First-principles data

Task: estimate the MACE-MPA-0 (machine-learned potential) result for Nb2Cr3Co (R-3m).
Answer: bulk modulus 192 GPa

Q: What does PET-OMAD-S (machine-learned potential) give for MgGeP2 (I-42d)?
A: The bulk modulus is 67 GPa.

Task: estimate the rVV10 result for Ti3S5Se (P3m1).
Answer: bulk modulus 46 GPa

Task: estimate the PET-OMAD-S (machine-learned potential) result for MgHg2ZnS4 (P3m1).
Answer: bulk modulus 61 GPa

Q: What does GGA-PBEsol give for ordered Ga0.2Al0.8P (I-4m2)?
A: The bulk modulus is 87 GPa.

Task: estimate the r²SCAN result for Mg2AlNbO6 (R3).
Answer: bulk modulus 194 GPa

Q: What does HSE give for HfPdAgIn (F-43m)?
A: The bulk modulus is 135 GPa.

Q: What does Stillinger-Weber (force field) give for Zn3SeTe2 (Imm2)?
A: The bulk modulus is 69 GPa.

Q: What does MACE-MPA-0 (machine-learned potential) give for KInO2 (P63/mmc)?
A: The bulk modulus is 80 GPa.

Q: What does MACE-MPA-0 (machine-learned potential) give for VMnCd (I4mm)?
A: The bulk modulus is 95 GPa.

Q: What does PET-OMAD-S (machine-learned potential) give for NbPd (P4/mmm)?
A: The bulk modulus is 184 GPa.

Q: What does SevenNet-l3i5 (machine-learned potential) give for SrGeSO6 (P312)?
A: The bulk modulus is 115 GPa.